{"compound": "TaPd2Pt4", "space_group": "C2/m", "method": "r²SCAN", "mean ε2 over 800–2500 nm (interband only, no Drude term)": 63}
{"compound": "RbAcGeO4", "space_group": "P21/m", "method": "r²SCAN", "electric field gradient (EFG) Vzz at germanium nuclei [×10²¹ V/m²]": -4.93, "asymmetry parameter η of the Ge EFG tensor": 0.06, "Ge NQCC (absolute value) [MHz]": 23.4, "highest nuclear quadrupole resonance frequency of germanium [MHz]": 3.90}